hexagonal Pd2Sn (space group P-62m, no. 189)
functional: DFT (LDA)
DOS within ~0.4 eV of E_F: 0.302 states/eV per atom

tetragonal TaCo2Cu (space group P4/mmm, no. 123), substitutional scandium impurity at the tantalum site, site fraction 1/8
functional: DFT-PBEsol
remark: doubtful: the average over energy may be far from the value at the Fermi level itself, and can even change the other way
DOS within ~0.4 eV of E_F: 0.602 states/eV per atom

tetragonal PtPd4InGe (space group P4/mmm, no. 123)
functional: DFT (r2SCAN)
DOS within ~0.4 eV of E_F: 0.433 states/eV per atom

FeNi2S4 (space group I41/amd), neutral Ni-on-S antisite, 28-atom cell
functional: DFT-PBEsol
DOS within ~0.4 eV of E_F: 0.634 states/eV per atom
degree of spin polarisation around E_F: -15.51 %
total spin moment per cell: 2.995 μ_B
maximum atom-resolved spin moment: 1.669 μ_B